We ran r2SCAN on Co2TaGa in Fm-3m and found that its 400–700 nm absorption cross section per volume of a sphere in water in the small-particle limit is 5.2 μm²/μm³ and its 700–1350 nm absorption cross section per volume of a sphere in water in the small-particle limit is 3.0 μm²/μm³. When Ni3Si2 in Cmcm is calculated with r2SCAN, the average volume per atom is 11 Å³/atom. When NiO6Pa2 in Pnnm is calculated with r2SCAN+U, the density of states effective mass for electrons is 24 m₀, the effective density of states at the conduction band edge at room temperature is 2.9e+21 cm^-3, the spacing of the two lowest conduction bands in the spin channel of the CBM is 0.00 eV, the mh is 11 m₀, the valence-band density-of-states effective mass is 13 m₀ and the valence band effective density of states Nv at room temperature is 1.2e+21 cm^-3. When GdO6Ra2U in Fm-3m is calculated with r2SCAN+U shifted to the HSE06 gap, the long-wavelength index of refraction is 2.00, the electronic dielectric constant is 4.02, the real part of the complex refractive index at 589 nm is 2.04, the Abbe number is 38, the threshold energy for direct absorption of 1 per micrometer is 5.38 eV and the computed absorption onset energy minus bandgap is 1.31 eV. When Cu2LaMg2Sn2 in R-3m is calculated with r2SCAN, the EFG Vzz (Sn) is 3.48 ×10²¹ V/m² and the Sn quadrupolar asymmetry parameter ηQ is 0.00. We ran r2SCAN on β-NiZn in Pm-3m and found that its ε2^inter(3 eV) is 5.4 and its ε2^inter(5 eV) is 7.6. When CaNiO8P2Sr in P-1 is calculated with r2SCAN+U shifted to the HSE06 gap, the long-wavelength index of refraction is 1.68, the electronic dielectric constant is 2.82, the real part of the complex refractive index at 589 nm is 1.70, the double refraction at long wavelengths is 0.029, the optical anisotropy Δn (589 nm) is 0.032 and the Abbe number is 64. When BaSrCa2Cu in P4/mmm is calculated with r2SCAN, the K0 is 18 GPa.